DFT results

1. Sn3I4Br2 in #43: DFT-r2SCAN modulus of rigidity (G) 3 GPa, Young's modulus (Y) 7 GPa
2. LaZnAsTe in P3m1: r2SCAN+rVV10 modulus of rigidity (G) 27 GPa, Young's modulus (Y) 69 GPa
3. TiNi2Pd in P4/mmm: DFT-r2SCAN modulus of rigidity (G) 100 GPa, Young's modulus (Y) 259 GPa
4. dimolybdenum nitride in #12: DFT-r2SCAN modulus of rigidity (G) 149 GPa, Young's modulus (Y) 386 GPa; vs lab value: Mo2N (fcc, Fm-3m): Young's modulus = 401 GPa (film, nanoindentation)